| formula | symmetry | method | remark | intrinsic thermopower along the most conductive direction at room temperature [uV/K] | intrinsic thermopower along the most conductive direction at 600 K [uV/K] | intrinsic thermopower along the most conductive direction at 900 K [uV/K] | zero-doping Seebeck coefficient at room temperature in the second most conductive principal direction [uV/K] | zero-doping Seebeck coefficient at 600 K in the second most conductive principal direction [uV/K] | zero-doping Seebeck coefficient at 900 K in the second most conductive principal direction [uV/K] |
|---|---|---|---|---|---|---|---|---|---|
| Ba2SrAl2As4 | C2/m | r²SCAN + spin-orbit coupling | The undoped crystal's own electrons and holes change the coefficient by 10 μV/K or more up to 10¹⁸ per cm³ at 600 K and up to 10¹⁹ at 900 K, and the second set's often at heavier doping and lower temperature too. Those values, of which some even have their sign reversed, hang on the gap, and on giving electrons and holes the same relaxation time. r2SCAN usually makes a gap too narrow. HSE06 gives these bands a gap of 0.76 eV | -718 | -390 | -290 | 300 | 200 | 166 |